Computed values

| Compound | Space group | System | Theory | Result |
|---|---|---|---|---|
| CaPtGa | Pnma | (010) surface, 4.4 Å film | r²SCAN | average nearest-neighbor distance ⟨dNN⟩ 2.572 Å; film thickness (nucleus to nucleus) 2.572 Å; min. internuclear distance 2.412 Å |
| wurtzite InSb | P63mc | (10-10) surface, 3.9 Å film | LDA | average nearest-neighbor distance ⟨dNN⟩ 2.773 Å; film thickness (nucleus to nucleus) 2.188 Å; min. internuclear distance 2.773 Å |
| (010) Ta2NbCN2 surface | Amm2, No. 38 | film thickness 9.2 Å | r²SCAN | average nearest-neighbor distance ⟨dNN⟩ 2.047 Å; film thickness (nucleus to nucleus) 8.269 Å; min. internuclear distance 1.962 Å |
| BaZrS3 | P3m1 | (11-20) surface, 8.9 Å film | GGA-PBEsol | average nearest-neighbor distance ⟨dNN⟩ 2.556 Å; film thickness (nucleus to nucleus) 8.077 Å; min. internuclear distance 2.373 Å |
| stumpflite (PtSb) | - | (11-20)-oriented surface, film thickness 8.5 Å | GGA-PBE | average nearest-neighbor distance ⟨dNN⟩ 2.691 Å; film thickness (nucleus to nucleus) 6.398 Å; min. internuclear distance 2.644 Å |
| (110) ordered RbCl0.5I0.5 surface | P4/mmm, No. 123 | film thickness 8.8 Å | r²SCAN | average nearest-neighbor distance ⟨dNN⟩ 3.472 Å; film thickness (nucleus to nucleus) 6.547 Å; min. internuclear distance 3.304 Å |
| (110) Heusler TiAlRu2 surface | Fm-3m, No. 225 | film thickness 4.3 Å | GGA-PBEsol | average nearest-neighbor distance ⟨dNN⟩ 2.469 Å; film thickness (nucleus to nucleus) 2.252 Å; min. internuclear distance 2.435 Å |
| lanthanum nickel phosphide (LaNi2P2) | I4/mmm, No. 139 | (100)-oriented surface, film thickness 5.9 Å | r²SCAN | average nearest-neighbor distance ⟨dNN⟩ 2.354 Å; film thickness (nucleus to nucleus) 4.208 Å; min. internuclear distance 2.149 Å |
| (001) intermetallic GaHg surface | P2_13, No. 198 | film thickness 8.6 Å | GGA-PBE | average nearest-neighbor distance ⟨dNN⟩ 2.761 Å; film thickness (nucleus to nucleus) 6.454 Å; min. internuclear distance 2.653 Å |
| (11-20) GaAlNP surface | P3m1, No. 156 | film thickness 5.2 Å | r²SCAN | average nearest-neighbor distance ⟨dNN⟩ 1.981 Å; film thickness (nucleus to nucleus) 4.316 Å; min. internuclear distance 1.796 Å |
| (110) CoPdGeSi surface | P4mm, No. 99 | film thickness 7.0 Å | GGA-PBE | average nearest-neighbor distance ⟨dNN⟩ 2.363 Å; film thickness (nucleus to nucleus) 4.933 Å; min. internuclear distance 2.219 Å |
| (100) In2GaNAs2 surface | Imm2, No. 44 | film thickness 5.8 Å | GGA-PBEsol | average nearest-neighbor distance ⟨dNN⟩ 2.187 Å; film thickness (nucleus to nucleus) 4.679 Å; min. internuclear distance 1.946 Å |
| (100) intermetallic TiMo surface | Cmmm, No. 65 | film thickness 4.8 Å | GGA-PBE | average nearest-neighbor distance ⟨dNN⟩ 2.583 Å; film thickness (nucleus to nucleus) 3.009 Å; min. internuclear distance 2.538 Å |
| Nb4C2PS | P-6m2 | (11-20) surface, 6.6 Å film | GGA-PBE | average nearest-neighbor distance ⟨dNN⟩ 2.233 Å; film thickness (nucleus to nucleus) 5.719 Å; min. internuclear distance 2.118 Å |
| (100) IrSbTe surface | Pca2_1, No. 29 | film thickness 12.8 Å | GGA-PBEsol | average nearest-neighbor distance ⟨dNN⟩ 2.596 Å; film thickness (nucleus to nucleus) 11.21 Å; min. internuclear distance 2.535 Å |
| KAg2SbTe4 | I-42m | (100) surface, 14.6 Å film | GGA-PBEsol | average nearest-neighbor distance ⟨dNN⟩ 2.795 Å; film thickness (nucleus to nucleus) 13.94 Å; min. internuclear distance 2.657 Å |
| (11-20) NaLaOSe surface | R3m, No. 160 | film thickness 12.0 Å | GGA-PBE | average nearest-neighbor distance ⟨dNN⟩ 2.460 Å; film thickness (nucleus to nucleus) 11.39 Å; min. internuclear distance 2.156 Å |
| (110) intermetallic Ti2AgIn surface | P4mm, No. 99 | film thickness 4.6 Å | LDA | average nearest-neighbor distance ⟨dNN⟩ 2.602 Å; film thickness (nucleus to nucleus) 3.308 Å; min. internuclear distance 2.472 Å |
| (110) Hf3C2N surface | I4/mmm, No. 139 | film thickness 6.9 Å | GGA-PBEsol | average nearest-neighbor distance ⟨dNN⟩ 2.227 Å; film thickness (nucleus to nucleus) 4.645 Å; min. internuclear distance 2.153 Å |
| ordered W0.5Mo0.5Te1.25Se0.75 | - | 2D sheet | GGA-PBEsol | average nearest-neighbor distance ⟨dNN⟩ 2.599 Å; height difference Δz between the highest and lowest atoms 3.753 Å; a 6.804 Å; b lattice parameter 6.807 Å; mean bond length at the Te site for 3-fold coordination 2.708 Å; mean bond length at the Se site for 3-fold coordination 2.527 Å |
| lanthanum telluride (LaTe3) | Cmcm, No. 63 | 2D sheet, thickness of 2 layers | PBE+D3(BJ) | average nearest-neighbor distance ⟨dNN⟩ 3.169 Å; height difference Δz between the highest and lowest atoms 22.50 Å; average interlayer spacing 13.04 Å |
| sinoite (Si2N2O) | - | (010)-oriented surface, film thickness 5.5 Å | GGA-PBEsol | average nearest-neighbor distance ⟨dNN⟩ 1.636 Å; film thickness (nucleus to nucleus) 4.232 Å; min. internuclear distance 1.613 Å |
| gallium sulfide (GaS) | R-3m, No. 166 | 2D sheet, thickness of 4 layers | PBE+D3(BJ) | average nearest-neighbor distance ⟨dNN⟩ 2.358 Å; height difference Δz between the highest and lowest atoms 27.73 Å; average interlayer spacing 7.695 Å |
| (10-10) wurtzite ZnO surface | P6_3mc, No. 186 | film thickness 8.4 Å | GGA-PBEsol | average nearest-neighbor distance ⟨dNN⟩ 1.898 Å; film thickness (nucleus to nucleus) 6.551 Å; min. internuclear distance 1.842 Å |